Calculated properties

1. TiC (titanium carbide) [Fm-3m, No. 225], tin diffusion by exchange with a vacancy, substitutional on the C site, paired with V_C: PBEsol on r2SCAN geometries (remark: the same calculation in r2SCAN missed its lab check) diffusion activation energy at constant vacancy concentration 2.74 eV
2. Nb [Im-3m], Ti on Nb's site at the 1/2⟨111⟩ screw dislocation, Burgers vector 1/2⟨111⟩, line along ⟨111⟩, one defect per 8.5 Å of line: r2SCAN on PBEsol geometries (remark: this method missed its lab check in other metals) binding energy to the dislocation (positive = attractive) 0.12 eV
3. freestanding (011)-oriented Hf0.5Zr0.5O2 thin film 8 cation layers thick, cut from the ferroelectric orthorhombic Pca2_1 phase, polar direction c, Hf/Zr/Hf/Zr plane sequence, per 37 Å² cell the positive face gains 2 F⁻ and the negative face has as many O replaced with F: r2SCAN+rVV10 (remark: the same calculation in HSE06 missed its lab check; it may have no barrier to the lower form; only metastable; the k-mesh can miss a band edge) bulk-referenced ionization potential of the positively polarized surface 6.20 eV, bulk-referenced ionization potential of the negatively polarized surface 5.97 eV
4. In-Zn-O in the amorphous phase (In:Zn at. ratio 1:2), O atom (bonded to 1 In and 3 Zn; 3.66 Å from the defect) at interstitial H (charge +1; as a hydroxyl; nearest metals Zn at 2.4 Å, Zn at 2.4 Å, Zn at 2.5 Å, Zn at 2.6 Å and In at 2.6 Å): LAK on r2SCAN geometries (remark: such values missed their lab check; a learned potential made the glass; the sign means little, as η is near 1) ¹⁷O quadrupole coupling constant (C_Q) -0.99 MHz
5. initially bare InP(110), after adsorbing 5.4 I per nm², removal of one surface atom as PI3(g), 1.47 nm² cell: HSE06//r2SCAN+rVV10 (remark: not checked against measurements; a rebuilt layer, which a real surface needn't reach; an upper bound) ΔE_removal at the most favorable site found, with any ligands drawn from the surface 3.19 eV
6. intermetallic RhAl [Pm-3m, No. 221], nickel diffusion by exchange with a vacancy, substitutional on the Al site, paired with V_Al: PBEsol on r2SCAN geometries (remark: the same calculation in r2SCAN missed its lab check) diffusion activation energy at constant vacancy concentration 3.05 eV
7. bare Co(0001), C atom (in CH3; bonded to 3 H, and to 3 Co of the surface) of the adsorbed product of the step GaMe3 → GaMe2* + Me*, coverage 1.19 per nm²: RPBE ΔSCF on r2SCAN+rVV10 geometries (remark: not checked against measurements; the product may have lower forms) ΔBE(C 1s) vs. C bonded to 3 H and Ga in GaMe3(g) (adsorbate-free surface work function added) -0.89 eV
8. (10-10) face of α-quartz SiO2 carrying 7.6 vicinal silanol groups per nm², etch step (*O)3Si(OH) + H2O(g) + H2O(g) → (*O)2Si(OH)2 + *OH + H2O(g) (H2O breaking the Si-O back bond, with a second H2O as the proton's relay), cell area 1.31 nm²: rev-vdW-DF2//r2SCAN+rVV10 (remark: not checked against measurements) E(slab with both reactants co-adsorbed) − E(slab) − ΣE(isolated molecules) -1.21 eV, reaction energy ΔEr (free reactants → free products) 1.78 eV, overall reaction energy at the best site identified (reactants and products both separated) -0.05 eV, reaction energy ΔEr (free reactants to adsorbed products, desorption excluded) 1.01 eV
9. Ge4SeS3 [P-1, No. 2], rhenium replacing germanium, ordered alloy, Wyckoff position 2i with 2 S and 1 Se neighbors at an average distance of 2.48 Å: HSE06 most positive thermodynamically stable charge state 1 e, lowest charge state that is stable -1 e
10. Ru(0001)-(2×2)-O (hcp hollow, 1/4 ML), band of the Ru-O stretch of O bonded to four Ru (one mode per cell) at the reacting site after the step RuCp2 → Ru(C5H5)* + C5H5*, 1.0 nm² surface cell: rev-vdW-DF2 (remark: not checked against measurements; another conformer than in r2SCAN+rVV10; the product may have lower forms) per-cell infrared absorption intensity for light polarized normal to the surface 0.0 km/mol
11. bare Ge(100), with buckled dimers (p(2×2)), surface Ge atom (bonded to 3 Ge, and to N of the adsorbate; 0.6 Å below the adsorbate-free surface's top heavy atom; one of 2 alike) beside intact adsorbed Hf(NMe2)4, coverage 0.78 per nm²: PBEsol ΔSCF on r2SCAN+rVV10 geometries (remark: its lab check passed, but had no case like this; a 3p hole stands in for the 3d one) Ge 3d5/2 core-level binding energy (CLBE, from the surface's pre-adsorption vacuum level, aligned to one measured peak) 33.96 eV, germanium 3d5/2 core-electron binding energy shift (ΔCEBE) from the same level in the substrate 0.14 eV
12. amorphous In-Ga-Zn oxide (In:Ga:Zn = 1:1:4), O atom (neighbours Ga at 1.88 Å (which has 4 O), Zn at 1.95 Å (4 O), In at 2.16 Å (6 O)), defect-free, quenched sample 6, 1 eV broadening, energy scale calibrated to ZnO's measured peak: LAK with a full core hole on r2SCAN geometries (remark: not checked against measurements; a learned potential made the glass) O K-edge XAS peak cross-section (1st of 2 peaks) 1.06 Mb, O K-edge XAS peak cross-section (peak 2 of 2) 0.69 Mb
13. reactant complex of the gas-phase abstraction Rh(EtCp)(CO)2 + Cl → Rh(cyclo[C(CH2CH2)CHCHCHCH])(CO)2 + HCl, multiplicity = 2: PW6B95-D3(BJ)//ωB97X-D3(BJ) (remark: not checked against measurements) H_rel (298 K, separated reactants as zero) -152.9 kJ mol⁻¹
14. rutile GeO2, cobalt replacing germanium, overall spin moment 0 μB when the defect charge is -1, 1 μB when it is -2, metastable arrangement when it is -2: DD-r2SCAN (remark: a lower electronic state was found) generalised configuration coordinate offset ΔQ between the -1 and -2 charge states 1.31 amu^½ Å, maximum ionic displacement between the -1 and -2 charge states 0.12 Å
15. SrTiO3(001) (tetragonal, TiO2-terminated), bare before adsorption of 7.4 HCl per nm², removal of one surface atom as H2O(g), 1.21 nm² supercell: RPBE//r2SCAN+rVV10 (remark: not checked against measurements; a rebuilt layer, which a real surface needn't reach; an upper bound) ΔE_removal at the most favorable site found, with any ligands drawn from the surface 1.21 eV
16. gaseous PS, name: phosphorus monosulfide: binary-encounter-Bethe (BEB) theory on G0W0 levels//ωB97X-D3(BJ) (remark: this method missed its lab check) σ_max (total electron-impact ionization) 7.70 Å²
17. Ni3Si [Pm-3m], La on Ni's site: r²SCAN (remark: not checked against measurements) solution energy of La relative to bulk La and bulk Ni 4.46 eV
18. MgZnO2 [Pmc21], P on O's site, an ordered alloy, on the 2a site with 2 Mg + 2 Zn neighbours at a mean 1.98 Å: r2SCAN with HSE06 band edges (remark: such peaks were too low in GaN; this method missed its lab check on levels) luminescence peak if a centre of charge -1 captures a hole radiatively 2.09 eV
19. clean RuAl(110), C atom (bonded to H, 2 C and Ru, and to Ru of the surface) of intact adsorbed (2,4-dimethylpentadienyl)(ethylcyclopentadienyl)ruthenium, adsorption density 1.00 nm⁻²: PBEsol ΔSCF on r2SCAN+rVV10 geometries (remark: its lab check passed, but had no case like this; partly dissociated, with a bond stretched by over 18%) binding energy of the C 1s photoemission line (zero at the Fermi level, calibrated using one measured line) 284.97 eV
20. (2×1)-reconstructed silicon (100) surface with one fluorine atom bonded to each dimer atom, one impact of a neutral 75 eV Ar atom, impinging along the normal 0.1 Å from the top atom (F), path 0.11 Å from F raised 1.5 Å above the top and 0.60 Å from Si at the top, 0 K substrate, depth positive below the host's top atom, negative above: r2SCAN molecular dynamics (remark: one trajectory, not a mean) kinetic energy of the projectile at t = 29.7 fs 2.95 eV, kinetic energy of the projectile at t = 46.6 fs 2.43 eV, kinetic energy of the projectile at t = 103.6 fs 0.47 eV, kinetic energy of the projectile at t = 214.6 fs 0.43 eV, kinetic energy of the projectile at t = 337.6 fs 0.63 eV, kinetic energy of the projectile at t = 409.6 fs 0.61 eV
21. reaction of [Hf(OH)4(H2O)2] with C8H6O4 in water to give [Hf(C8H4O4)(OH)2(H2O)3] and H2O, ligand, in any protonation state: phthalate: ωB97M-V/SMD//B3LYP-D4 with 12 explicit outer waters (remark: not checked against measurements, and ωB97M-V/SMD's mean absolute error on binding constants is 2.5 log units) log_10 K (25 °C) 6.3, ΔrG° at 25 °C -36.0 kJ mol⁻¹
22. TiF3-OSi(OH)3 + HF2⁻ reaction in water (Ti–O bond breaking, Ti silicate cluster model), with 3 extra explicit water molecules and 1 M etchant, route where the new group first attaches to the metal: LC-ωPBE-D3(BJ)/SMD//B3LYP-D4 (remark: this method missed its lab check; the change with temperature is unreliable; the metal has fewer neighbors than in many solids, so may react far more easily than its film; the metal may hold too few waters; ωB97M-V's barriers on metals are below measured ones; forms with a further bridge, which can be much lower, were left out) lg(k/s⁻¹) per bond from Eyring theory at 80 °C and c(etchant) = 1 mol/L 7.7
23. bare (111)-oriented rhodium surface, C atom (bonded to H, 2 C and Ru; one of 4 alike) of intact adsorbed Ru(EtCp)2, adsorption density 1.01 nm⁻²: PBEsol ΔSCF on r2SCAN+rVV10 geometries (remark: not checked against measurements; partly dissociated, with a bond stretched by over 18%) core-level C 1s binding-energy shift (relative to C bonded to H, 2 C and Ru in gaseous Ru(EtCp)2, a mean over 4 such atoms, after adding the adsorbate-free surface's work function) 0.04 eV
24. an adlayer of CHC on Al/Cu-terminated θ-CuAl2(101), 1.41 nm² cell: optB88-vdW//rev-vdW-DF2 (remark: not checked against measurements; the surface itself rearranges) average formation energy per adsorbed species at 5.7 per square nanometre, relative to CH4 and H2 in the gas phase 3.19 eV, average formation energy per adsorbed species at 8.5 per square nanometre, relative to CH4 and H2 in the gas phase 3.43 eV, average formation energy per adsorbed species at 12.8 per square nanometre, relative to CH4 and H2 in the gas phase 3.69 eV